Computed values

Task: estimate the r2SCAN ΔSCF on r2SCAN+rVV10 geometries result for a C atom (bonded to 2 O) of intact adsorbed CO2 on a-HfO$_{2}$ (6.7 F/nm²) (θ = 0.84 nm⁻²) (remark: its lab check passed, but had no case like this; one small patch, and a learned potential made the glass; the surface is metastable, as it has a lower form; a bond of the surface opens; less sure, as electrons probably drifted into a level that the hole pulls down).
Answer: C 1s binding energy (referenced to the vacuum level of the adsorbate-free surface, calibrated to one measured line) 297.02 eV

Q: What does PBEsol ΔSCF on r2SCAN+rVV10 geometries give for a C atom (in CH3; bonded to 3 H, and to C of the surface) of reacted AlMe3 (split into C2H6Al (on O) and C2H6 (with CH3 from the slab, with no bond to the surface)) on low-cristobalite SiO$_{2}$(101) covered with OCH$_{3}$ at an areal density of 4.9 nm⁻² (θ = 0.61 nm⁻²) (remark: its lab check passed, but had no case like this; other products may be lower)?
A: The C 1s binding energy (referenced to the vacuum level of the adsorbate-free surface, calibrated to one measured line) is 289.13 eV.